fluorinated α-Al2O3(0001), with 15.3 bridging F per nm², recoil ejection of F from the surface, outermost F atom with 2 F-Al bonds to the surface, recoil along the outward surface normal, 1.37 nm² cell, 0 K / HSE06 on r2SCAN geometries (remark: not checked against measurements) / rigid dissociation energy for loss of neutral F (no atoms relaxed) 7.55 eV
initially bare Si(100), with buckled dimers (p(2×2)), then modified (added Cl: 6.8 per nm²), recoil ejection of SiCl from the surface, kick along the outward normal to the group SiCl as a whole, which has 3 Si-Si bonds to the surface and whose Si lies 1.94 Å below the highest atom, 1.18 nm² cell at 0 K / PBEsol on r2SCAN geometries (remark: the same calculation in r2SCAN missed its lab check on differences between elements' cohesive energies) / unrelaxed removal energy of neutral SiCl (all atoms fixed) 6.16 eV
(100) surface of TiN, initially bare, with 8.4 chlorine atoms added per square nanometer, recoil ejection of Cl from the surface, primary knock-on atom Cl in the topmost position, 1 Cl–Ti bond to the slab, directed along the normal toward vacuum, 0.71 nm² cell, 0 K / r²SCAN (remark: not checked against measurements) / rigid dissociation energy for loss of neutral Cl (no atoms relaxed) 3.58 eV
(111) surface of aluminum, initially bare, with 4.8 chlorine atoms added per square nanometer, recoil ejection of Cl from the surface, primary knock-on atom Cl in the topmost position, 1 Cl–Al bond to the slab, directed along the normal toward vacuum, 0.83 nm² cell, 0 K / RPBE on r2SCAN geometries (remark: the same calculation in r2SCAN missed its lab check on differences between elements' cohesive energies) / rigid dissociation energy for loss of neutral Cl (no atoms relaxed) 4.76 eV
clean (0001)-oriented rhenium surface, recoil ejection of Re from the surface, kick along the outward normal to the Re atom, which has 9 Re-Re bonds to the surface and is outermost, 0.79 nm² cell at 0 K / r²SCAN (remark: this method missed its lab check on differences between elements' cohesive energies) / rigid dissociation energy for loss of neutral Re (no atoms relaxed) 10.41 eV
clean Ge(100)-p(2×2) with buckled dimers, recoil ejection of Ge from the surface, kick along the outward normal to the Ge atom, which has 4 Ge-Ge bonds to the surface and lies 1.62 Å below the highest atom, 1.28 nm² cell at 0 K / r2SCAN+rVV10 on r2SCAN geometries (remark: the same calculation in r2SCAN missed its lab check on differences between elements' cohesive energies) / rigid dissociation energy for loss of neutral Ge (no atoms relaxed) 6.79 eV
chlorinated monoclinic HfO2(-111), with 2.3 terminal Cl and 6.9 bridging Cl per nm², recoil ejection of Cl from the surface, kick 25° from the outward normal at a random open azimuth to the Cl atom, which has 1 Cl-Hf bond to the surface and is outermost, 1.31 nm² cell at 0 K / r²SCAN (remark: not checked against measurements) / rigid dissociation energy for loss of neutral Cl (no atoms relaxed) 5.28 eV
rearranged form of bare β-Ga2O3(010), recoil ejection of O from the surface, outermost O atom with 2 O-Ga bonds to the surface, recoil along the outward surface normal, 1.37 nm² cell, 0 K / RPBE on r2SCAN geometries (remark: not checked against measurements) / rigid dissociation energy for loss of neutral O (no atoms relaxed) 5.84 eV
Si0.5Ge0.5(100)-(2×1), with one H on each dimer atom, then modified (added HCl: 1.6 per nm²), recoil ejection of SiH2 from the surface, kick along the outward normal to the group SiH2 as a whole, which has 1 Si-Si and 1 Si-Ge bonds to the surface and whose Si lies 1.87 Å below the highest atom, 1.22 nm² cell at 0 K / RPBE on r2SCAN geometries (remark: not checked against measurements) / unrelaxed removal energy of neutral SiH2 (all atoms fixed) 4.13 eV
(111) surface of copper, initially bare, with 1.5 fluorine atoms added per square nanometer, recoil ejection of Cu from the surface, kick along the outward normal to the Cu atom, which has 9 Cu-Cu and 1 Cu-F bonds to the surface and lies 1.40 Å below the highest atom, 0.66 nm² cell at 0 K / r2SCAN+rVV10 on r2SCAN geometries (remark: the same calculation in r2SCAN missed its lab check on differences between elements' cohesive energies) / rigid dissociation energy for loss of neutral Cu (no atoms relaxed) 4.86 eV
diamond(111), with one H on each top C atom, recoil ejection of CH from the surface, CH group with 3 C–C bonds to the solid and its C at 1.10 Å below the outermost atom, launched as a whole along the outward normal, 0.88 nm² surface cell, T = 0 K / r²SCAN (remark: this method missed its lab check on differences between elements' cohesive energies) / unrelaxed removal energy of neutral CH (all atoms fixed) 11.80 eV
SiO2(101) (α-cristobalite) with a surface F density of 4.9 nm⁻², recoil ejection of F from the surface, primary knock-on atom F in the topmost position, 1 F–Si bond to the slab, directed along the normal toward vacuum, 1.63 nm² cell, 0 K / PBEsol on r2SCAN geometries (remark: not checked against measurements) / rigid dissociation energy for loss of neutral F (no atoms relaxed) 7.38 eV
W(110), with half a layer of O in threefold hollows (2×1), recoil ejection of O from the surface, outermost O atom with 3 O-W bonds to the surface, recoil along the outward surface normal, 1.13 nm² cell, 0 K / r²SCAN (remark: this method missed its lab check on differences between elements' cohesive energies) / rigid dissociation energy for loss of neutral O (no atoms relaxed) 7.39 eV
initially bare Mo(110), then modified (added Cl: 3.6 per nm²), recoil ejection of Cl from the surface, kick along the outward normal to the Cl atom, which has 3 Cl-Mo bonds to the surface and is outermost, 0.84 nm² cell at 0 K / r²SCAN (remark: this method missed its lab check on differences between elements' cohesive energies) / rigid dissociation energy for loss of neutral Cl (no atoms relaxed) 4.47 eV
(0001) surface of β-Si3N4 bearing 6.0 OH and 6.0 NH per nm², recoil ejection of Si(OH) from the surface, whole Si(OH) group kicked along the outward surface normal, 3 Si–N bonds to the surface, group's Si atom 1.31 Å below the topmost atom, 1.50 nm² cell, 0 K / PBEsol on r2SCAN geometries (remark: not checked against measurements) / unrelaxed removal energy of neutral Si(OH) (all atoms fixed) 13.36 eV
fluorinated monoclinic ZrO2(001), with 7.5 bridging F per nm², recoil ejection of F from the surface, kick along the outward normal to the F atom, which has 2 F-Zr bonds to the surface and is outermost, 1.07 nm² cell at 0 K / PBEsol on r2SCAN geometries (remark: not checked against measurements) / rigid dissociation energy for loss of neutral F (no atoms relaxed) 7.30 eV